{"compound": "trigonal Sr3TaNb2O9", "space_group": "P-3m1", "method": "r²SCAN", "average volume per atom [Å^3/atom]": 13.2}
{"compound": "rhombohedral indium gallium zinc oxide(11-20) slab", "space_group": "R3m", "system": "6.6 Å film", "method": "LDA", "surface energy per unit area [J/m^2]": 1.29}
{"compound": "Ga2LuScO6", "space_group": "Cm", "method": "r²SCAN", "remark": "doubtful: it includes the strain energy of another functional's geometry", "formation energy referenced to the Cm phases of GaLuO3 and GaScO3 [meV atom⁻¹]": -12.94}
{"compound": "orthorhombic Ga3Al2AsSb4", "space_group": "Imm2", "method": "PET-OMat-S (machine-learned potential)", "heat of formation [eV/atom]": -0.17}
{"compound": "monoclinic Au5CuSn6", "space_group": "C2/m", "system": "neutral missing tin atom (v_Sn) (next to 6 Au), 36-atom cell", "method": "GGA-PBEsol", "density of states N(E) averaged over approximately EF ± 0.4 eV [states/eV per atom]": 0.403}
{"compound": "rhombohedral HfNb3C4", "space_group": "R-3m", "system": "zirconium-on-hafnium substitution (Zr_Hf), 1 in 4", "method": "r²SCAN", "lattice parameter a [Å]": 3.196, "c [Å]": 31.34, "⟨d⟩ from the doped site to its 6 NNs [Å]": 2.308, "relative change in volume per atom [%]": 0.307}
{"compound": "monoclinic Sn2Si3Ge5", "space_group": "Cm", "system": "aluminum-on-tin substitution (Al_Sn) (site 2 of 2), 1 in 6", "method": "GGA-PBE", "density of states N(E) averaged over approximately EF ± 0.4 eV [states/eV per atom]": 0.102}
{"compound": "monoclinic Hf2SiSn", "space_group": "P2_1/m", "method": "PET-MAD-S 1.6 (machine-learned potential)", "average volume per atom [Å^3/atom]": 19.7}